crystal, space group, case, theory, remark, static dielectric constant ε_0, experiment
ScZn₃InO₆, R3m, -, DFT-r2SCAN, -, 11.7, -
ordered MgSe₀.₂Te₀.₈, I4̄m2, "biaxial ε_∥ = -1%, (001) plane", DFT-PBEsol, -, 7.9, -
ZnTiO3, P-1, -, DFT-r2SCAN, -, 15.5, "ZnTiO3 (R-3): static permittivity = 19 (ceramic, at 10 GHz)"
wurtzite GaP, P6₃mc, "biaxial ε_∥ = -1.5%, (101̄0) plane", DFT-PBEsol, doubtful, 12.1, "unstrained GaP (zincblende, F-43m): static permittivity = 11.1 (298 K)"
β-Al₂TiO₅, -, "under biaxial strain of +1.5% in the (100) plane, other dimensions fixed", DFT-r2SCAN, -, 17.8, -
LuInSi₂O₇, C2, -, DFT-PBEsol, -, 9.0, -
BaO, P6₃mc, -, DFT (LDA), -, 13.8, BaO (cubic): static permittivity = 34 (at 1 MHz)
LaLu₃S₄F₄, Imm2, -, DFT-r2SCAN, -, 26.6, -
HgBe₅S₃Se₃, P3m1, -, DFT-r2SCAN, -, 9.7, -
ordered CaS₀.₇₅Se₀.₂₅, P4/mmm, external pressure of 0.5 GPa, DFT-r2SCAN, -, 10.9, -
GaAlWO₆, P3̄1c, -, DFT-PBEsol, -, 31.3, -
CsPdO₆Br, P312, -, DFT-PBEsol, -, 8.9, -
CaSnP2, I-42d, -, DFT-r2SCAN, -, 14.7, -
paratellurite (TeO₂), -, "biaxial ε_∥ = -3%, (110) plane", DFT-PBEsol, -, 30.6, unstrained TeO2 (P41212): static permittivity = 23.44 (single crystal)
Sr2BaPbS4, P2/m, -, DFT-PBEsol, -, 24.2, -
NaAg₃HfSe₄, P4̄3m, -, DFT (LDA), -, 7.4, -
MgInGaHfO₆, R3, -, DFT-PBEsol, -, 15.3, -
In₂Al₃P₄As, Imm2, -, DFT-PBEsol, -, 12.1, -
Al₃P₂As, P3m1, -, DFT-PBEsol, -, 10.9, -
InGaAlN₃, P6₃mc, -, DFT-PBEsol, doubtful, 11.1, -
gamma-Si₃N₄, -, -, r2SCAN+D3(BJ), -, 11.8, Si3N4 (amorphous): static permittivity = 7.5
ordered InTe₀.₅S₀.₅, Pmn2₁, -, DFT-PBEsol, doubtful, 24.2, -
Zn2GeSiSbP3, P1, -, DFT-PBEsol, doubtful, 15.4, -
In₂PbBr₆, R3, -, DFT-r2SCAN, -, 15.5, -